DFT results

Compound & Space group & Theory & Result \\
\hline
NaAlSiO4 & P213 & HSE06, on the structure from r²SCAN+rVV10 & HSE06 electronic dielectric constant 2.18 \\
HoPd2Pb intermetallic & Pmmn & r2SCAN meta-GGA & ρ 12.28 g/cm3; decomposition energy ΔE_d (compound minus competing phases) 17 meV per atom; total DOS at the Fermi energy 0.45 per eV per atom \\